| crystal | symmetry | case | method | remark | result |
|---|---|---|---|---|---|
| wurtzite AlN | P63mc | Ga on Al's site next to a vacancy of N, net spin 1 μB at charge 0 and 0 μB at charge -1, in a metastable form at charge 0 | HSE06 | - | transition level above valence band (0/-1) 4.46 eV; transition level below conduction band (0/-1) 1.13 eV |
| HfZrO4 | P21 | Re on Hf's site, an ordered alloy | HSE06 | spin-orbit coupling matters here, and is left out; less sure for a partly filled d or f shell; the host's gap may be too narrow | transition level above valence band (0/-1) 4.36 eV; transition level below conduction band (0/-1) 1.38 eV; transition level above valence band (-1/-3) 4.78 eV; transition level below conduction band (-1/-3) 0.95 eV |
| cubic diamond (C) | - | substitutional Be impurity neighboring the vacancy, μ_tot(q = +1) = 1 μB, μ_tot(q = 0) = 0 μB | r²SCAN | one charge would lose its carrier to a band; this method missed its lab check | transition level above valence band (+1/0) -0.26 eV; transition level below conduction band (+1/0) 4.62 eV |
| m-ZrO2 | - | Ti dopant on a Zr site, μ_tot(q = +2) = 2 μB, μ_tot(q = +1) = 1 μB | HSE06 | the same atoms are lower as another defect; the host itself traps this carrier about as well | transition level above valence band (+2/+1) 0.27 eV; transition level below conduction band (+2/+1) 5.02 eV |